Relaxed structures from a DFT study of the etch step (*O)2Si(OH)2 + H2O(g) + H2O(g) → (*O)Si(OH)3 + *OH + H2O(g) (H2O breaking the Si-O back bond, with a second H2O as the proton's relay; once the site has reacted with 1 H2O) on amorphous SiO2 with 1.4 free OH per nm²

They can include metastable forms, forms that only their symmetry keeps from distorting, and reference structures, such as a clean host or a free molecule. Many lattices were held, and may come from another functional. Learned potentials proposed many of the starting structures, and made any amorphous part.

A slab (12 H, 60 O and 29 Si atoms), relaxed in r2SCAN+rVV10 with the first 34 atoms held:
101
Lattice="12.0481 0 0 -0.1842 12.0409 0 0 0 27.5" pbc="T T F"
H 6.495 8.504 6
H 1.397 2.37 6.221
H 5.891 4.253 6.189
H 11.44 11.547 6.235
O 0.269 11.591 6.618
O 0.771 2.226 6.933
O 8.161 3.645 7.092
H 10.633 4.226 7.212
Si 6.606 3.958 7.436
Si 6.571 8.685 7.449
Si 0.771 0.764 7.654
O 7.192 10.182 7.743
H 2.94 4.14 7.884
Si 9.444 3.98 8.027
O 5.941 2.668 8.148
O 7.549 7.546 8.092
O 5.076 8.57 8.086
O 2.237 0.405 8.21
O 6.488 5.182 8.481
O 9.145 0.083 8.704
O 11.695 0.874 8.784
O 9.067 5.368 8.81
O 3.884 10.753 8.875
O 9.703 2.679 8.951
Si 7.654 6.183 8.968
Si 7.948 10.878 9
Si 3.326 0.06 9.347
Si 10.2 1.178 9.301
Si 4.285 9.267 9.312
O 8.806 9.659 9.647
O 2.968 8.441 9.835
O 6.863 11.426 10.101
O 5.329 9.28 10.562
O 2.308 11.819 10.685
Si 3.047 4.292 9.377
O 4.469 1.137 9.631
Si 5.365 2.457 9.625
O 3.114 5.884 9.562
O 4.419 3.692 10.03
O 1.82 3.665 10.243
O 7.322 6.394 10.54
O 6.682 2.33 10.553
Si 2.881 7.048 10.631
O 10.348 1.045 10.882
O 1.441 6.891 11.319
Si 9.123 9.439 11.259
O 9.074 3.186 11.599
O 11.726 3.185 11.654
O 4.121 7.104 11.696
O 9.012 7.876 11.715
O 10.564 10.013 11.676
Si 7.052 11.521 11.703
Si 7.667 2.443 11.797
Si 1.281 3.354 11.754
Si 10.429 2.296 11.924
Si 5.032 8.446 11.943
Si 7.666 6.982 12.01
O 7.971 10.26 12.067
Si 1.97 0.289 12.154
O 8.124 0.843 12.197
O 1.945 1.936 12.238
H 10.832 6.804 12.304
O 6.442 7.931 12.513
O 0.291 11.785 12.472
O 5.737 11.778 12.599
O 1.524 4.674 12.716
O 11.35 6.117 12.747
Si 0.93 6.22 12.714
O 4.216 9.4 12.918
O 6.857 3.004 13.035
Si 11.242 10.7 13.005
O 7.811 5.836 13.151
O 2.818 11.702 13.239
O 10.32 1.647 13.364
H 5.018 6.115 13.546
O -0.004 9.518 13.767
Si 9.122 0.58 13.939
O 1.425 7.233 13.883
O 10.021 11.348 13.896
Si 3.546 10.438 13.961
O 5.383 5.714 14.339
Si 5.977 11.973 14.259
O 7.573 11.593 14.399
O 8.707 8.739 14.477
Si 7.109 2.607 14.607
Si 6.972 5.561 14.575
H 10.469 6.483 14.587
Si 1.098 8.671 14.635
H 8.306 9.611 14.596
O 5.958 1.453 14.837
O 2.452 9.576 14.774
O 8.51 1.838 14.862
O 4.792 11.031 14.856
O 7.129 4.074 15.273
O 10.257 6.863 15.454
O 7.594 6.599 15.64
Si 8.841 7.655 15.67
O 0.568 8.389 16.121
H 11.816 7.838 16.162
O 8.886 8.395 17.106
H 8.543 7.936 17.874

A slab (12 H, 60 O and 29 Si atoms), relaxed in r2SCAN+rVV10 with the first 34 atoms held:
101
Lattice="12.0481 0 0 -0.1842 12.0409 0 0 0 27.5" pbc="T T F"
H 6.495 8.504 6
H 1.397 2.37 6.221
H 5.891 4.253 6.189
H 11.44 11.547 6.235
O 0.269 11.591 6.618
O 0.771 2.226 6.933
O 8.161 3.645 7.092
H 10.633 4.226 7.212
Si 6.606 3.958 7.436
Si 6.571 8.685 7.449
Si 0.771 0.764 7.654
O 7.192 10.182 7.743
H 2.94 4.14 7.884
Si 9.444 3.98 8.027
O 5.941 2.668 8.148
O 7.549 7.546 8.092
O 5.076 8.57 8.086
O 2.237 0.405 8.21
O 6.488 5.182 8.481
O 9.145 0.083 8.704
O 11.695 0.874 8.784
O 9.067 5.368 8.81
O 3.884 10.753 8.875
O 9.703 2.679 8.951
Si 7.654 6.183 8.968
Si 7.948 10.878 9
Si 3.326 0.06 9.347
Si 10.2 1.178 9.301
Si 4.285 9.267 9.312
O 8.806 9.659 9.647
O 2.968 8.441 9.835
O 6.863 11.426 10.101
O 5.329 9.28 10.562
O 2.308 11.819 10.685
Si 3.042 4.289 9.377
O 4.471 1.138 9.636
Si 5.367 2.458 9.625
O 3.079 5.879 9.565
O 4.416 3.692 10.031
O 1.814 3.641 10.238
O 6.699 2.335 10.54
O 7.301 6.354 10.539
Si 2.889 7.051 10.639
O 10.373 1.062 10.882
Si 9.126 9.429 11.256
O 1.466 6.893 11.369
O 9.095 3.194 11.62
O 11.73 3.238 11.71
O 4.142 7.099 11.67
O 8.974 7.873 11.661
O 10.567 10.002 11.683
Si 7.061 11.518 11.702
Si 7.677 2.45 11.789
Si 1.31 3.349 11.763
Si 10.449 2.293 11.936
Si 5.042 8.429 11.947
Si 7.649 6.982 11.991
O 7.993 10.274 12.077
Si 1.96 0.275 12.152
O 8.138 0.85 12.195
O 1.947 1.926 12.246
H 10.973 5.388 12.334
O 0.263 11.815 12.444
O 6.473 7.97 12.502
O 5.747 11.795 12.595
O 1.598 4.662 12.717
O 11.393 6.097 12.835
Si 0.973 6.205 12.758
O 4.225 9.402 12.909
O 6.851 3.02 13.012
Si 11.241 10.707 12.999
O 7.795 5.842 13.148
O 2.788 11.673 13.246
O 10.343 1.641 13.373
O 0.068 9.594 13.774
Si 9.12 0.587 13.929
O 1.378 7.233 13.941
H 10.252 7.248 13.851
O 10.009 11.341 13.898
Si 3.553 10.421 13.96
O 9.788 7.98 14.29
Si 5.97 11.989 14.253
O 7.568 11.625 14.412
O 5.593 6.15 14.522
Si 7.098 2.626 14.582
Si 7.122 5.628 14.648
Si 1.099 8.701 14.664
O 5.948 1.475 14.823
O 8.508 1.873 14.829
O 2.498 9.537 14.799
O 4.788 11.051 14.849
H 4.974 5.919 15.218
H 8.018 9.893 15.244
O 7.078 4.091 15.256
Si 8.913 7.839 15.636
O 8.031 6.467 15.684
O 7.903 9.087 15.771
O 0.585 8.481 16.163
H 11.723 8.208 16.372
O 10.004 7.772 16.861
H 9.694 7.801 17.769

A slab (12 H, 60 O and 29 Si atoms), relaxed in r2SCAN+rVV10 with the first 34 atoms held:
101
Lattice="12.0481 0 0 -0.1842 12.0409 0 0 0 27.5" pbc="T T F"
H 6.495 8.504 6
H 1.397 2.37 6.221
H 5.891 4.253 6.189
H 11.44 11.547 6.235
O 0.269 11.591 6.618
O 0.771 2.226 6.933
O 8.161 3.645 7.092
H 10.633 4.226 7.212
Si 6.606 3.958 7.436
Si 6.571 8.685 7.449
Si 0.771 0.764 7.654
O 7.192 10.182 7.743
H 2.94 4.14 7.884
Si 9.444 3.98 8.027
O 5.941 2.668 8.148
O 7.549 7.546 8.092
O 5.076 8.57 8.086
O 2.237 0.405 8.21
O 6.488 5.182 8.481
O 9.145 0.083 8.704
O 11.695 0.874 8.784
O 9.067 5.368 8.81
O 3.884 10.753 8.875
O 9.703 2.679 8.951
Si 7.654 6.183 8.968
Si 7.948 10.878 9
Si 3.326 0.06 9.347
Si 10.2 1.178 9.301
Si 4.285 9.267 9.312
O 8.806 9.659 9.647
O 2.968 8.441 9.835
O 6.863 11.426 10.101
O 5.329 9.28 10.562
O 2.308 11.819 10.685
Si 3.04 4.287 9.375
O 4.473 1.136 9.634
Si 5.366 2.459 9.626
O 3.093 5.878 9.57
O 4.412 3.689 10.03
O 1.807 3.638 10.225
O 7.315 6.379 10.54
O 6.69 2.348 10.551
Si 2.871 7.049 10.636
O 10.38 1.064 10.882
O 1.438 6.881 11.34
Si 9.119 9.437 11.262
O 9.09 3.197 11.611
O 11.724 3.246 11.71
O 4.111 7.108 11.698
O 8.98 7.889 11.703
O 10.555 10.026 11.679
Si 7.056 11.53 11.702
Si 7.675 2.451 11.797
Si 1.305 3.348 11.752
Si 10.443 2.298 11.935
Si 5.029 8.445 11.943
Si 7.663 6.984 12.007
O 7.97 10.272 12.069
Si 1.966 0.275 12.154
O 8.136 0.852 12.185
O 1.933 1.923 12.233
H 10.967 5.37 12.383
O 6.427 7.915 12.52
O 0.287 11.78 12.472
O 5.742 11.798 12.597
O 1.613 4.661 12.695
Si 0.974 6.195 12.746
O 11.401 6.08 12.87
O 4.218 9.406 12.917
O 6.867 3.009 13.036
Si 11.237 10.695 13.009
O 7.821 5.835 13.149
O 2.815 11.699 13.241
O 10.333 1.648 13.371
H 5.032 6.145 13.564
O 0 9.527 13.779
Si 9.129 0.581 13.947
O 1.42 7.236 13.9
O 10.025 11.352 13.908
Si 3.548 10.439 13.963
O 5.392 5.696 14.333
Si 5.978 11.985 14.257
O 7.574 11.604 14.398
H 10.491 6.643 14.504
O 8.651 8.774 14.477
Si 7.118 2.614 14.61
Si 6.983 5.565 14.573
Si 1.097 8.68 14.646
H 8.268 9.652 14.61
O 5.964 1.463 14.84
O 2.458 9.575 14.78
O 8.519 1.845 14.862
O 4.795 11.04 14.853
O 7.143 4.079 15.275
O 10.253 6.921 15.404
O 7.596 6.61 15.637
Si 8.83 7.684 15.657
O 0.569 8.4 16.133
H 11.806 7.866 16.172
O 8.887 8.392 17.11
H 8.436 7.967 17.842

A slab (12 H, 60 O and 29 Si atoms), relaxed in r2SCAN+rVV10 with the first 34 atoms held:
101
Lattice="12.0481 0 0 -0.1842 12.0409 0 0 0 27.5" pbc="T T F"
H 6.495 8.504 6
H 1.397 2.37 6.221
H 5.891 4.253 6.189
H 11.44 11.547 6.235
O 0.269 11.591 6.618
O 0.771 2.226 6.933
O 8.161 3.645 7.092
H 10.633 4.226 7.212
Si 6.606 3.958 7.436
Si 6.571 8.685 7.449
Si 0.771 0.764 7.654
O 7.192 10.182 7.743
H 2.94 4.14 7.884
Si 9.444 3.98 8.027
O 5.941 2.668 8.148
O 7.549 7.546 8.092
O 5.076 8.57 8.086
O 2.237 0.405 8.21
O 6.488 5.182 8.481
O 9.145 0.083 8.704
O 11.695 0.874 8.784
O 9.067 5.368 8.81
O 3.884 10.753 8.875
O 9.703 2.679 8.951
Si 7.654 6.183 8.968
Si 7.948 10.878 9
Si 3.326 0.06 9.347
Si 10.2 1.178 9.301
Si 4.285 9.267 9.312
O 8.806 9.659 9.647
O 2.968 8.441 9.835
O 6.863 11.426 10.101
O 5.329 9.28 10.562
O 2.308 11.819 10.685
Si 3.047 4.292 9.377
O 4.47 1.137 9.631
Si 5.365 2.456 9.625
O 3.116 5.885 9.563
O 4.42 3.692 10.03
O 1.82 3.665 10.243
O 7.321 6.396 10.538
O 6.683 2.329 10.552
Si 2.882 7.049 10.632
O 10.348 1.046 10.882
O 1.442 6.891 11.321
Si 9.123 9.439 11.259
O 9.074 3.187 11.601
O 11.726 3.186 11.655
O 4.123 7.104 11.697
O 9.012 7.876 11.715
O 10.564 10.014 11.674
Si 7.053 11.52 11.703
Si 7.667 2.442 11.797
Si 1.281 3.355 11.754
Si 10.429 2.296 11.924
Si 5.032 8.447 11.944
Si 7.666 6.983 12.009
O 7.972 10.26 12.067
Si 1.97 0.289 12.154
O 8.125 0.842 12.197
O 1.945 1.937 12.237
H 10.833 6.807 12.314
O 6.443 7.933 12.514
O 0.291 11.786 12.471
O 5.738 11.777 12.599
O 1.525 4.674 12.717
Si 0.931 6.22 12.717
O 11.352 6.118 12.753
O 4.214 9.4 12.918
O 6.854 3.003 13.032
Si 11.242 10.7 13.003
O 7.807 5.834 13.147
O 2.818 11.703 13.239
O 10.321 1.648 13.365
H 5.005 6.098 13.522
O -0.002 9.518 13.762
Si 9.122 0.58 13.937
O 1.428 7.234 13.884
O 10.02 11.348 13.892
Si 3.544 10.438 13.961
O 5.369 5.695 14.314
Si 5.976 11.972 14.259
O 7.572 11.594 14.399
O 8.721 8.735 14.482
Si 7.106 2.607 14.606
Si 6.958 5.557 14.563
H 10.459 6.483 14.618
Si 1.096 8.672 14.634
H 8.307 9.603 14.59
O 5.957 1.452 14.836
O 2.449 9.578 14.775
O 8.508 1.84 14.859
O 4.791 11.032 14.857
O 7.122 4.075 15.27
O 10.235 6.852 15.486
O 7.562 6.607 15.628
Si 8.819 7.65 15.679
O 0.56 8.393 16.119
H 11.809 7.842 16.167
O 8.84 8.382 17.12
H 8.406 7.951 17.859

A slab (12 H, 60 O and 29 Si atoms), relaxed in r2SCAN+rVV10 with the first 34 atoms held:
101
Lattice="12.0481 0 0 -0.1842 12.0409 0 0 0 27.5" pbc="T T F"
H 6.495 8.504 6
H 1.397 2.37 6.221
H 5.891 4.253 6.189
H 11.44 11.547 6.236
O 0.269 11.59 6.618
O 0.771 2.226 6.933
O 8.161 3.645 7.092
H 10.634 4.226 7.212
Si 6.606 3.958 7.436
Si 6.571 8.685 7.449
Si 0.771 0.764 7.654
O 7.192 10.182 7.744
H 2.94 4.14 7.884
Si 9.444 3.98 8.027
O 5.941 2.668 8.148
O 7.549 7.546 8.092
O 5.076 8.57 8.086
O 2.237 0.405 8.21
O 6.488 5.182 8.481
O 9.145 0.083 8.704
O 11.695 0.874 8.784
O 9.067 5.368 8.81
O 3.884 10.753 8.875
O 9.703 2.679 8.951
Si 7.654 6.183 8.968
Si 7.948 10.878 9
Si 3.326 0.06 9.346
Si 10.2 1.178 9.301
Si 4.285 9.267 9.312
O 8.806 9.659 9.647
O 2.968 8.441 9.835
O 6.863 11.426 10.101
O 5.329 9.28 10.562
O 2.308 11.819 10.685
Si 3.047 4.289 9.375
O 4.469 1.137 9.633
Si 5.365 2.456 9.623
O 3.108 5.881 9.557
O 4.422 3.694 10.032
O 1.823 3.649 10.235
O 6.689 2.321 10.541
O 7.336 6.403 10.543
Si 2.889 7.045 10.63
O 10.337 1.046 10.884
O 1.465 6.902 11.339
Si 9.123 9.441 11.256
O 9.072 3.189 11.608
O 11.736 3.167 11.653
O 4.147 7.086 11.678
O 9.013 7.892 11.747
O 10.562 10.032 11.658
Si 7.047 11.519 11.701
Si 7.663 2.448 11.791
Si 1.289 3.349 11.75
Si 10.429 2.298 11.926
Si 5.035 8.438 11.94
Si 7.668 6.991 12.018
O 7.977 10.269 12.071
Si 1.969 0.29 12.152
O 8.115 0.846 12.208
O 1.96 1.935 12.241
O 6.453 7.954 12.51
O 0.282 11.803 12.469
O 11.352 6.018 12.645
H 10.782 6.792 12.555
O 5.727 11.768 12.592
O 1.541 4.669 12.704
Si 0.906 6.205 12.704
O 4.2 9.383 12.91
O 6.826 3.01 13.012
Si 11.228 10.72 12.989
O 7.779 5.84 13.159
O 2.804 11.687 13.241
O 10.313 1.649 13.367
H 4.976 5.943 13.463
O -0.034 9.536 13.762
Si 9.098 0.592 13.92
O 1.352 7.229 13.891
O 9.992 11.348 13.88
Si 3.527 10.416 13.953
O 5.352 5.83 14.341
Si 5.958 11.967 14.251
O 7.555 11.6 14.402
H 8.347 9.685 14.527
Si 7.073 2.613 14.585
Si 6.933 5.579 14.57
Si 1.053 8.674 14.628
O 8.577 8.744 14.579
O 5.928 1.451 14.817
O 8.479 1.856 14.837
O 2.432 9.55 14.764
O 4.779 11.013 14.85
O 7.071 4.08 15.251
O 7.527 6.578 15.685
Si 8.357 7.946 15.966
O 0.505 8.439 16.116
H 11.621 8.178 16.221
O 9.86 7.579 16.515
H 6.642 8.801 17.129
O 7.601 8.806 17.117
H 9.899 7.015 17.293

A slab (12 H, 60 O and 29 Si atoms), relaxed in r2SCAN+rVV10 with the first 34 atoms held:
101
Lattice="12.0481 0 0 -0.1842 12.0409 0 0 0 27.5" pbc="T T F"
H 6.495 8.504 6
H 1.397 2.37 6.221
H 5.891 4.253 6.189
H 11.44 11.547 6.235
O 0.269 11.591 6.618
O 0.771 2.226 6.933
O 8.161 3.645 7.092
H 10.633 4.226 7.212
Si 6.606 3.958 7.436
Si 6.571 8.685 7.449
Si 0.771 0.764 7.654
O 7.192 10.182 7.743
H 2.94 4.14 7.884
Si 9.444 3.98 8.027
O 5.941 2.668 8.148
O 7.549 7.546 8.092
O 5.076 8.57 8.086
O 2.237 0.405 8.21
O 6.488 5.182 8.481
O 9.145 0.083 8.704
O 11.695 0.874 8.784
O 9.067 5.368 8.81
O 3.884 10.753 8.875
O 9.703 2.679 8.951
Si 7.654 6.183 8.968
Si 7.948 10.878 9
Si 3.326 0.06 9.347
Si 10.2 1.178 9.301
Si 4.285 9.267 9.312
O 8.806 9.659 9.647
O 2.968 8.441 9.835
O 6.863 11.426 10.101
O 5.329 9.28 10.562
O 2.308 11.819 10.685
Si 3.051 4.289 9.37
O 4.469 1.138 9.635
Si 5.37 2.456 9.625
O 3.105 5.881 9.561
O 4.422 3.692 10.03
O 1.817 3.639 10.21
O 6.702 2.329 10.533
O 7.315 6.423 10.53
Si 2.851 7.046 10.625
O 10.389 1.079 10.887
O 1.4 6.844 11.305
Si 9.114 9.437 11.267
O 9.091 3.209 11.58
O 11.764 3.239 11.723
Si 1.336 3.362 11.745
O 4.083 7.115 11.702
O 10.563 10.017 11.675
Si 7.062 11.536 11.701
Si 7.682 2.464 11.78
O 8.953 7.912 11.79
Si 10.454 2.338 11.917
Si 5.003 8.456 11.946
Si 7.624 6.987 12.02
Si 1.983 0.299 12.148
O 7.984 10.288 12.076
O 8.151 0.862 12.184
O 1.972 1.94 12.23
O 6.405 7.949 12.528
O 0.297 11.809 12.457
O 5.742 11.8 12.586
O 1.707 4.665 12.683
Si 1.067 6.196 12.767
O 4.166 9.418 12.902
O 6.849 3.006 13.004
Si 11.241 10.732 12.982
O 7.696 5.811 13.126
O 11.543 6.032 13.109
O 2.824 11.732 13.245
O 10.318 1.721 13.382
H 4.86 6.041 13.383
O 1.649 7.332 13.792
O 0.01 9.57 13.781
Si 9.094 0.611 13.918
O 10.027 11.398 13.866
Si 3.559 10.472 13.961
O 5.201 5.557 14.14
Si 5.984 11.993 14.247
H 10.077 3.496 14.411
O 7.575 11.651 14.383
O 9.859 4.431 14.537
Si 6.779 5.554 14.506
Si 7.059 2.635 14.589
Si 10.874 5.669 14.56
Si 1.156 8.705 14.554
O 5.928 1.466 14.819
O 8.487 1.895 14.838
O 2.452 9.655 14.817
O 4.813 11.037 14.849
O 9.992 6.931 15.097
O 6.97 4.086 15.258
H 10.521 7.681 15.408
O 0.125 5.41 15.545
O 7.179 6.701 15.564
H 8.127 6.907 15.587
O 0.454 8.251 15.948
H 0.043 4.718 16.205
H 0.663 7.346 16.221

A slab (14 H, 61 O and 29 Si atoms), relaxed in r2SCAN+rVV10 with the first 34 atoms held:
104
Lattice="12.0481 0 0 -0.1842 12.0409 0 0 0 27.5" pbc="T T F"
H 6.495 8.504 6
H 1.397 2.37 6.221
H 5.891 4.253 6.189
H 11.44 11.547 6.235
O 0.269 11.591 6.618
O 0.771 2.226 6.933
O 8.161 3.645 7.092
H 10.633 4.226 7.212
Si 6.606 3.958 7.436
Si 6.571 8.685 7.449
Si 0.771 0.764 7.654
O 7.192 10.182 7.743
H 2.94 4.14 7.884
Si 9.444 3.98 8.027
O 5.941 2.668 8.148
O 7.549 7.546 8.092
O 5.076 8.57 8.086
O 2.237 0.405 8.21
O 6.488 5.182 8.481
O 9.145 0.083 8.704
O 11.695 0.874 8.784
O 9.067 5.368 8.81
O 3.884 10.753 8.875
O 9.703 2.679 8.951
Si 7.654 6.183 8.968
Si 7.948 10.878 9
Si 3.326 0.06 9.347
Si 10.2 1.178 9.301
Si 4.285 9.267 9.312
O 8.806 9.659 9.647
O 2.968 8.441 9.835
O 6.863 11.426 10.101
O 5.329 9.28 10.562
O 2.308 11.819 10.685
Si 3.046 4.292 9.373
O 4.47 1.137 9.638
Si 5.367 2.458 9.623
O 3.088 5.883 9.563
O 4.42 3.694 10.029
O 1.817 3.637 10.22
O 6.706 2.328 10.527
O 7.301 6.42 10.525
Si 2.846 7.049 10.631
O 10.39 1.078 10.885
O 1.392 6.851 11.311
Si 9.127 9.439 11.266
O 9.094 3.204 11.613
O 11.756 3.238 11.726
O 4.076 7.12 11.696
O 10.582 9.992 11.703
Si 7.068 11.535 11.7
Si 7.685 2.449 11.772
Si 1.327 3.365 11.753
O 8.953 7.912 11.771
Si 10.458 2.327 11.927
Si 5.007 8.438 11.947
Si 7.618 6.997 12.003
O 8.001 10.295 12.077
Si 2 0.296 12.156
O 8.164 0.856 12.179
O 1.949 1.934 12.234
O 6.415 7.948 12.533
O 0.342 11.747 12.507
O 5.761 11.818 12.599
O 1.675 4.67 12.694
Si 1.035 6.203 12.767
O 4.207 9.43 12.906
O 6.845 2.988 12.998
Si 11.266 10.69 13.021
O 7.736 5.806 13.078
O 11.497 6.037 13.076
O 2.887 11.77 13.229
O 10.362 1.657 13.37
O 1.614 7.322 13.81
Si 9.132 0.582 13.917
O -0.022 9.511 13.87
Si 3.593 10.495 13.945
O 10.041 11.353 13.896
Si 6.005 12.004 14.257
O 7.595 11.656 14.393
Si 7.096 2.624 14.568
Si 10.794 6.03 14.564
Si 1.208 8.693 14.624
H 11.758 2.647 14.695
O 9.549 4.992 14.671
Si 7.968 5.399 14.652
H 10.621 8.289 14.727
O 5.961 1.482 14.846
O 8.528 1.889 14.828
O 2.471 9.695 14.779
O 10.112 7.479 14.865
O 4.835 11.055 14.858
O 7.121 4.102 15.213
O 0.134 3.013 15.485
H 0.108 4.668 15.64
O 11.92 5.642 15.662
O 7.561 6.585 15.661
H 8.174 7.333 15.652
O 0.696 8.29 16.092
H 11.521 2.816 16.19
H 0.566 7.34 16.253
H 9.431 2.564 16.403
O 10.052 2.665 17.143
H 9.838 3.517 17.538

A slab (14 H, 61 O and 29 Si atoms), relaxed in r2SCAN+rVV10 with the first 34 atoms held:
104
Lattice="12.0481 0 0 -0.1842 12.0409 0 0 0 27.5" pbc="T T F"
H 6.495 8.504 6
H 1.397 2.37 6.221
H 5.891 4.253 6.189
H 11.44 11.547 6.235
O 0.269 11.591 6.618
O 0.771 2.226 6.933
O 8.161 3.645 7.092
H 10.633 4.226 7.212
Si 6.606 3.958 7.436
Si 6.571 8.685 7.449
Si 0.771 0.764 7.654
O 7.192 10.182 7.743
H 2.94 4.14 7.884
Si 9.444 3.98 8.027
O 5.941 2.668 8.148
O 7.549 7.546 8.092
O 5.076 8.57 8.086
O 2.237 0.405 8.21
O 6.488 5.182 8.481
O 9.145 0.083 8.704
O 11.695 0.874 8.784
O 9.067 5.368 8.81
O 3.884 10.753 8.875
O 9.703 2.679 8.951
Si 7.654 6.183 8.968
Si 7.948 10.878 9
Si 3.326 0.06 9.347
Si 10.2 1.178 9.301
Si 4.285 9.267 9.312
O 8.806 9.659 9.647
O 2.968 8.441 9.835
O 6.863 11.426 10.101
O 5.329 9.28 10.562
O 2.308 11.819 10.685
Si 3.04 4.285 9.369
O 3.107 5.879 9.522
O 4.473 1.136 9.637
Si 5.364 2.461 9.625
O 4.411 3.69 10.03
O 1.811 3.646 10.229
O 6.693 2.359 10.544
O 7.319 6.426 10.533
Si 2.889 7.035 10.601
O 10.385 1.072 10.884
O 1.451 6.846 11.296
Si 9.118 9.435 11.268
O 9.101 3.193 11.623
O 4.124 7.095 11.652
O 10.57 9.978 11.709
Si 7.058 11.527 11.698
Si 7.685 2.436 11.783
O 11.76 3.211 11.752
Si 1.33 3.352 11.764
O 8.944 7.907 11.827
Si 4.993 8.44 11.946
Si 10.461 2.298 11.953
Si 7.582 7.002 12.019
O 7.993 10.287 12.075
Si 1.986 0.282 12.157
O 8.133 0.848 12.162
O 1.965 1.924 12.237
O 6.415 7.996 12.536
O 0.313 11.759 12.49
O 5.743 11.778 12.593
O 1.694 4.656 12.704
Si 1.099 6.207 12.745
O 11.55 6.122 12.95
O 4.149 9.4 12.898
O 6.894 2.998 13.032
Si 11.268 10.674 13.027
O 7.638 5.814 13.133
O 2.846 11.732 13.246
O 10.323 1.609 13.377
H 9.194 4.586 13.377
O 1.654 7.283 13.837
O 0.023 9.489 13.803
H 9.861 7.848 13.946
O 10.043 11.314 13.927
Si 9.134 0.551 13.966
Si 3.559 10.458 13.961
O 9.798 4.528 14.132
O 5.27 5.784 14.215
Si 5.991 11.968 14.248
Si 10.733 5.839 14.332
O 7.586 11.626 14.386
Si 7.099 2.601 14.607
Si 6.831 5.571 14.589
Si 1.183 8.659 14.626
O 9.897 7.207 14.665
O 5.954 1.445 14.827
H 4.597 5.525 14.849
O 2.458 9.654 14.823
O 8.522 1.856 14.886
O 4.82 11.019 14.85
O 6.987 4.062 15.274
H 8.269 6.99 15.507
H 10.318 2.934 15.578
O 11.707 5.535 15.585
O 7.377 6.634 15.661
H 11.573 4.632 15.974
O 0.651 8.249 16.084
H 0.334 7.339 16.194
O 11.002 3.043 16.26
H 10.551 2.875 17.093

A slab (14 H, 61 O and 29 Si atoms), relaxed in r2SCAN+rVV10 with the first 34 atoms held:
104
Lattice="12.0481 0 0 -0.1842 12.0409 0 0 0 27.5" pbc="T T F"
H 6.495 8.504 6
H 1.397 2.37 6.221
H 5.891 4.253 6.189
H 11.44 11.547 6.235
O 0.269 11.591 6.618
O 0.771 2.226 6.933
O 8.161 3.645 7.092
H 10.633 4.226 7.212
Si 6.606 3.958 7.436
Si 6.571 8.685 7.449
Si 0.771 0.764 7.654
O 7.192 10.182 7.743
H 2.94 4.14 7.884
Si 9.444 3.98 8.027
O 5.941 2.668 8.148
O 7.549 7.546 8.092
O 5.076 8.57 8.086
O 2.237 0.405 8.21
O 6.488 5.182 8.481
O 9.145 0.083 8.704
O 11.695 0.874 8.784
O 9.067 5.368 8.81
O 3.884 10.753 8.875
O 9.703 2.679 8.951
Si 7.654 6.183 8.968
Si 7.948 10.878 9
Si 3.326 0.06 9.347
Si 10.2 1.178 9.301
Si 4.285 9.267 9.312
O 8.806 9.659 9.647
O 2.968 8.441 9.835
O 6.863 11.426 10.101
O 5.329 9.28 10.562
O 2.308 11.819 10.685
Si 2.988 4.291 9.378
Si 5.349 2.492 9.621
O 3.008 5.881 9.593
O 4.474 1.145 9.654
O 4.362 3.701 10.017
O 1.761 3.63 10.237
O 6.699 2.531 10.495
O 7.326 6.429 10.529
Si 2.846 7.063 10.657
O 10.42 1.071 10.888
Si 9.172 9.47 11.256
O 1.417 6.894 11.41
O 9.131 3.202 11.717
O 4.101 7.126 11.693
O 10.657 9.977 11.662
Si 7.134 11.582 11.687
Si 7.674 2.49 11.753
Si 1.319 3.34 11.783
O 8.994 7.94 11.767
O 11.758 3.178 11.853
Si 5.039 8.441 11.947
O 8.102 0.932 11.989
Si 10.446 2.252 12
Si 7.665 7.022 11.991
O 8.089 10.354 12.081
Si 2.056 0.289 12.171
O 1.996 1.929 12.259
O 6.452 7.954 12.528
O 0.413 11.724 12.547
O 1.692 4.65 12.724
O 5.865 11.748 12.674
Si 1.094 6.193 12.845
O 4.259 9.419 12.936
O 6.814 3.035 12.976
Si 11.339 10.635 12.998
O 7.829 5.844 13.08
O 11.561 6.034 13.21
O 2.972 11.781 13.23
O 10.441 1.541 13.445
O 0.085 9.424 13.789
O 1.701 7.26 13.933
Si 3.689 10.516 13.962
O 10.164 11.216 13.961
Si 6.125 12.006 14.301
Si 9.365 0.55 14.361
Si 7.12 2.671 14.529
H 10.615 8.365 14.535
O 7.727 11.7 14.521
Si 10.783 6.128 14.642
Si 1.301 8.695 14.64
Si 7.948 5.451 14.662
O 8.564 2.022 14.794
H 11.257 2.669 14.846
O 9.552 5.073 14.798
O 10.119 7.593 14.845
O 2.545 9.722 14.791
O 6.03 1.489 14.852
O 4.928 11.061 14.897
O 7.099 4.158 15.188
O 7.5 6.656 15.633
H 8.042 7.451 15.565
H 10.288 3.459 15.681
O 11.108 2.932 15.777
O 11.841 5.815 15.851
O 10.137 0.596 15.99
H 10.548 1.541 16.113
H -0.061 4.887 16.079
O 0.766 8.416 16.134
H 10.634 11.955 16.072
H 0.535 7.499 16.348
